Computed values

[r2SCAN meta-GGA] BiAgBa [P6_3/mmc, hexagonal], (11-20) face, 9.8 Å thick film: ionization energy = 3.62 eV
[GGA-PBE] NiMnTe2 [P-3m1, trigonal], (10-10) face, 10.5 Å thick film: net moment = 0.86 μB/atom
[GGA-PBEsol] SnSiO4 [Pc]: volume = 17.3 Å³/atom
[GGA-PBEsol] AgCrS2 (silver chromium disulfide) [R3m, rhombohedral], (11-20) face, 5.2 Å thick film: largest spin moment on one atom = 2.948 μB
[r2SCAN+D3(BJ)] PtZrS2Se2 [Pm, monoclinic], 2D sheet, 4L: theoretical smallest direct gap = 0.501 eV
[GGA-PBEsol] PtPdZrHfSi2 [Pmc2_1, orthorhombic], (010) face, 15.1 Å thick film: mean distance to the nearest neighbour = 2.545 Å, distance between the film's outermost nuclei = 13.71 Å, shortest distance between two atoms = 2.414 Å
[GGA-PBEsol] Sn4Si3Ge5 [Cm, monoclinic]: density = 4.961 g/cm³, mean distance to the nearest neighbour = 2.476 Å, lattice constant a = 18.18 Å, lattice constant b = 4.175 Å, lattice constant c = 8.359 Å, β of the conventional cell = 103.4 °
[GGA-PBEsol] NiS (nickel sulphide) [P-3m1, trigonal], neutral vacancy on the sulfur sublattice (V_S), supercell size: 36 atoms, chemical potential limit: Ni-rich: defect formation energy = 0.27 eV
[SevenNet-l3i5 (machine-learned potential)] Ni2GeSi [Pmm2], (110) surface, 9.1 Å film: surface energy = 0.65 J/m2
[GGA-PBEsol] FeMn3Te4 [P-3m1, trigonal]: density of states within about 0.2 eV of the Fermi level = 0.763 states/eV per atom, spin polarisation near the Fermi level = -9.30 %, largest spin moment on one atom = 3.450 μB
[DFT-LDA] GaInSb2, (11-20)-oriented film, approximately 9 Å thick, with As on the outermost Sb sites: electron affinity = 3.95 eV
[GGA-PBE] GeSi2N4 [I-42d, tetragonal]: theoretical widest gap near the Fermi level = 3.109 eV, theoretical gap between filled and empty levels = 3.109 eV